HfTi2S3Se3 (P3m1) by r2SCAN+rVV10 => calculated minimum direct energy gap 0.379 eV